formula	symmetry	theory	result
Ti$_2$SnN	#160	r2SCAN meta-GGA	average Bader charge of Ti 1.39 e; average Bader charge of Sn -0.87 e; average Bader charge of N -1.92 e
TaMnGe	#62	r2SCAN meta-GGA	average Bader charge of Ta 1.05 e; average Bader charge of Mn 0.18 e; average Bader charge of Ge -1.22 e
K$_2$CaCuCl$_5$	#36	r²SCAN+rVV10	average Bader charge of K 0.86 e; average Bader charge of Ca 1.59 e; average Bader charge of Cu 0.61 e; average Bader charge of Cl -0.78 e
Zr$_2$Pd$_2$Ga$_3$	#12	r2SCAN meta-GGA	average Bader charge of Zr 1.55 e; average Bader charge of Pd -0.96 e; average Bader charge of Ga -0.39 e
ordered K$_{0.5}$Na$_{0.5}$SH	#12	r²SCAN+rVV10	average Bader charge of K 0.81 e; average Bader charge of Na 0.87 e; average Bader charge of H -0.06 e; average Bader charge of S -0.78 e
NbFe2Pt3	P4/mmm	r2SCAN meta-GGA	average Bader charge of Nb 1.16 e; average Bader charge of Fe 0.77 e; average Bader charge of Pt -0.90 e
Pt$_2$NiAl	#225	r2SCAN meta-GGA	average Bader charge of Pt -1.26 e; average Bader charge of Ni 0.32 e; average Bader charge of Al 2.20 e
Ti2BiAs	P63/mmc	r2SCAN meta-GGA	average Bader charge of Ti 1.35 e; average Bader charge of Bi -1.02 e; average Bader charge of As -1.68 e
SrRu2Si2	Fddd	r2SCAN meta-GGA	average Bader charge of Sr 1.45 e; average Bader charge of Ru -1.29 e; average Bader charge of Si 0.57 e
Li4Sc3USe8	#166	r2SCAN meta-GGA	average Bader charge of Li 0.91 e; average Bader charge of Sc 1.79 e; average Bader charge of U 1.86 e; average Bader charge of Se -1.36 e
ZrMoMn$_4$	#216	r2SCAN meta-GGA	average Bader charge of Zr 1.38 e; average Bader charge of Mo -0.33 e; average Bader charge of Mn -0.26 e
Hf$_6$ZnGa	#123	r2SCAN meta-GGA	average Bader charge of Hf 0.43 e; average Bader charge of Zn -1.19 e; average Bader charge of Ga -1.39 e
BaSrZn$_5$	#62	r2SCAN meta-GGA	average Bader charge of Ba 1.10 e; average Bader charge of Sr 1.29 e; average Bader charge of Zn -0.48 e
Hf$_2$CuP	#11	r2SCAN meta-GGA	average Bader charge of Hf 1.46 e; average Bader charge of Cu -1.22 e; average Bader charge of P -1.70 e
HoCu2Si2	#139	r2SCAN meta-GGA	average Bader charge of Ho 1.62 e; average Bader charge of Cu -0.32 e; average Bader charge of Si -0.49 e
Y$_2$VRu$_3$	#65	r2SCAN meta-GGA	average Bader charge of Y 1.50 e; average Bader charge of V 1.08 e; average Bader charge of Ru -1.36 e
La$_3$SnTe$_2$	#71	r²SCAN+rVV10	average Bader charge of La 1.53 e; average Bader charge of Sn -1.80 e; average Bader charge of Te -1.39 e
Ti$_3$Zn	#139	r2SCAN meta-GGA	average Bader charge of Ti 0.49 e; average Bader charge of Zn -1.46 e
Fr$_4$OsO$_6$	#167	r2SCAN meta-GGA	average Bader charge of Fr 0.89 e; average Bader charge of Os 2.90 e; average Bader charge of O -1.08 e
CaMg$_3$SiN$_4$	#88	r2SCAN meta-GGA	average Bader charge of Ca 1.50 e; average Bader charge of Mg 1.68 e; average Bader charge of Si 3.12 e; average Bader charge of N -2.42 e
YZnGe	#187	r2SCAN meta-GGA	average Bader charge of Y 1.68 e; average Bader charge of Zn -0.46 e; average Bader charge of Ge -1.22 e
Ti$_5$CrFe$_4$	#123	r2SCAN meta-GGA	average Bader charge of Ti 1.24 e; average Bader charge of Cr -0.86 e; average Bader charge of Fe -1.33 e
Sc$_4$IrGe$_8$	#25	r2SCAN meta-GGA	average Bader charge of Sc 1.54 e; average Bader charge of Ir -1.42 e; average Bader charge of Ge -0.59 e
Y$_6$SnGe$_2$Se$_3$	#12	r²SCAN+rVV10	average Bader charge of Y 1.74 e; average Bader charge of Sn -1.84 e; average Bader charge of Ge -2.07 e; average Bader charge of Se -1.48 e